barium strontium magnesium hydride BaSrMgH<sub>6</sub> (P3m1, #156) by PBEsol => atomic volume 12.7 Å³/atom
CdHgSnSiP<sub>4</sub> (Ama2, #40) by SG4 => atomic volume 22.9 Å³/atom